Calculated properties

According to r2SCAN+rVV10, the reaction Ta-N + NH3 → Ta-NH2 + H-N of one molecule with one Ta-N bond in Ta3N5 (amorphous) (at one 2.06 Å bond picked as typical, with the attacked Ta bonded to 5 N, and the leaving N to 4 Ta at angles of 100°, 112° and 134° to the bond, before the molecule comes) (remark: a learned potential made the glass) has an attacked-Ta Bader charge of 2.57 e and a net Bader charge on the departing N of -1.61 e.

According to r2SCAN+rVV10, the reaction Ta-O + CH3OH → Ta-OCH3 + H-O of one molecule with one Ta-O bond in Ta2O5 (amorphous) (at one 2.03 Å bond picked as typical, with the attacked Ta bonded to 6 O, and the leaving O to 3 Ta at angles of 130° and 135° to the bond, in the product) (remark: a learned potential made the glass; other bonds change too; the attacked bond doesn't fully break) has an attacked-Ta Bader charge of 3.03 e, a net Bader charge on the departing O of -1.32 e, an AIM charge on the oxygen atom from the reactant molecule of -1.19 e and a partial charge (Bader) on the transferred H of 0.63 e.